Calculated properties

G0W0@HSE06 gives Al₃MoO₆ (R3, rhombohedral) (start: HSE06) a G₀W₀(HSE06) fundamental gap of 4.94 eV, a smallest direct QP gap between same-spin bands from one-shot GW on HSE06 of 5.01 eV, a splitting between majority- and minority-spin conduction band edges in HSE06-based G0W0 of 0.00 eV and a valence band edge spin splitting (HSE06+G0W0) of 0.00 eV.